| Compound | Symmetry | Case | Theory | Atomic volume [Å³ per atom] |
|---|---|---|---|---|
| Zr3C2N | P-31m | - | PET-OMat-S (machine-learned potential) | 12.8 |
| B2NSb | P3m1 | +2% equibiaxial strain in (0001) | PBE | 12.6 |